Computed values

According to r2SCAN+rVV10, Ruddlesden-Popper Sr3Ti2O7 with 2 Sn for Ti in 2 formula units (lowest arrangement found, stress-free, space group P21/m, the ideal Ruddlesden-Popper cell's axes a ≤ b) (remark: this method missed its lab check) has a soft-mode frequency along a of 131 cm-1, a soft-mode frequency along b of 131 cm-1, a soft-mode frequency along c of 185 cm-1, a soft-mode share of the ionic permittivity along a of 0.29, a soft-mode share of the ionic permittivity along b of 0.29 and a soft-mode share of the ionic permittivity along c of 0.22. At the GGA-PBEsol level, rutile TiO2 with 1 Dy for Ti and 1 Ta for Ti in 8 formula units (lowest arrangement found, stress-free, space group Cm, the ideal rutile cell's axes a ≤ b) (remark: the same calculation in r2SCAN+rVV10 missed its lab check; the cell is polar, so this may be a frozen ferroelectric's response; undoped rutile TiO2 comes out much too soft) shows a soft-mode frequency along a of 17 cm-1, a soft-mode frequency along b of 17 cm-1, a soft-mode frequency along c of 83 cm-1, a soft-mode share of the ionic permittivity along a of 0.50, a soft-mode share of the ionic permittivity along b of 0.50 and a soft-mode share of the ionic permittivity along c of 0.41. According to GGA-PBEsol, the perovskite phase of BaZrO<sub>3</sub> ((001) film at +2% biaxial strain, space group Fmmm, pseudocubic axes a ≤ b) (remark: the same calculation in r2SCAN+rVV10 missed its lab check; its symmetry isn't settled; r2SCAN+rVV10 missed a lab check of how strain shifts anatase's soft mode) has a soft-mode frequency along a of 87 cm-1, a soft-mode frequency along b of 75 cm-1, a soft-mode frequency along c of 98 cm-1, a soft-mode share of the ionic permittivity along a of 0.76, a soft-mode share of the ionic permittivity along b of 0.83 and a soft-mode share of the ionic permittivity along c of 0.53. According to LDA, Sr<sub>3</sub>Zr<sub>2</sub>O<sub>7</sub> in the Ruddlesden-Popper structure (fully relaxed, space group Cmc2_1, axes of the ideal Ruddlesden-Popper cell with a ≤ b) (remark: the same calculation in r2SCAN+rVV10 missed its lab check) has a soft-mode frequency along a of 144 cm-1, a soft-mode frequency along b of 144 cm-1, a soft-mode frequency along c of 159 cm-1, a soft-mode share of the ionic permittivity along a of 0.16, a soft-mode share of the ionic permittivity along b of 0.16 and a soft-mode share of the ionic permittivity along c of 0.16.